Computed values

According to PBEsol on HSE06 geometries, the (F(O) + Sc(Hf)) complex in polar orthorhombic HfO2 in #29 (charge -1, spin 1/2, on the O site with 3 Hf at a mean 2.10 Å, about C1 symmetry, nucleus: Hf with 7 O at 2.05 to 2.23 Å, 3.41 Å from the atom with the most spin) (remark: hardly checked against measurements for such a metal; this charge is never the stable one; the electron may be partly the host's own; the orbital term is left out, and may be large; the isotropic part lacks core polarization) has an A_iso(¹⁷⁷Hf) of 32.2 MHz and a dipolar ¹⁷⁷Hf hyperfine coupling constant T (A∥ = a_iso + 2T) of -1.07 MHz. At the r2SCAN on HSE06 geometries level, the (Sr(Hf) + W(Hf)) complex in HfO4Zr in #7 (polar orthorhombic phase, Hf and Zr in alternate (001) planes, charge -2, spin 1, about C1 symmetry, nucleus: Hf with 7 O at 2.04 to 2.25 Å, 3.49 Å from the atom with the most spin) (remark: hardly checked against measurements for such a metal; the isotropic part lacks core polarization) shows an A_iso(¹⁷⁷Hf) of 6.61 MHz and a dipolar ¹⁷⁷Hf hyperfine coupling constant T (A∥ = a_iso + 2T) of 0.33 MHz.